DFT results

MACE-MPA-0 (machine-learned potential) run on Ag3In2Sn [P4/mmm], +0.75% uniaxial strain parallel to [100] finished: strain energy Es = 0.084 meV/atom, uniaxial stress σ (positive in tension) = 0.164 GPa